Computed values

## MgPtPdAg (Pmmm), neutral Mg antisite on the Pt site, vs. pure elements, 32 atoms/cell
HSE results
remark: doubtful: it includes the strain energy of another functional's geometry
defect formation energy: -0.3 eV

## Sr2Pt3AgSn4 (P-4m2), neutral Sr vacancy, vs. pure elements, 30 atoms/cell
HSE results
remark: doubtful: it includes the strain energy of another functional's geometry
defect formation energy: 3.7 eV

## alpha-uranium oxide tetrafluoride, neutral O vacancy, vs. pure elements, 36 atoms/cell
GGA-PBEsol results
defect formation energy: 1.4 eV

## Na3Ba3AsSb2 (P-62m), neutral Ba antisite on the Na site, vs. pure elements, 27 atoms/cell
PET-OMat-S (machine-learned potential) results
defect formation energy: 0.1 eV

## CdZn3S3Se (P3m1), neutral Zn vacancy (next to 4 S), 32-atom cell, from the pure elements
GGA-PBEsol results
defect formation energy: 3.8 eV

## BaPtAs2O8 (C2/m), neutral Ar interstitial defect, vs. pure elements, 36 atoms/cell
r2SCAN+D3(BJ) results
defect formation energy: 1.9 eV

## lead tetragermanate (C2), neutral O vacancy (site 2 of 5), vs. pure elements, 28 atoms/cell
optB88-vdW results
remark: doubtful: it includes the strain energy of another functional's geometry
defect formation energy: 3.2 eV

## Pd6AuAg (P4/mmm), neutral Ag antisite on the Au site, vs. pure elements, 32 atoms/cell
optB88-vdW results
remark: doubtful: it includes the strain energy of another functional's geometry
defect formation energy: 0.1 eV